DFT results

formula  method  remark  reaction energy relative to isolated adsorbed species, without coadsorbate interactions [eV]
reaction Ti(N(CH3)2)Cl2* → TiCl2* + N(CH3)2* on Si/Ti-terminated C54-TiSi2(131) (axes a < b < c)  rev-vdW-DF2  this method puts whole depositions too far uphill  0.22
surface reaction Mo(CH2CHCHCH2)2_ads → Mo(CH2CHCHCH2)(CH2CHCHCH)_ads + H_ads on single-crystal Mo(110)  RPBE//rev-vdW-DF2  this method puts whole depositions too far uphill  -0.44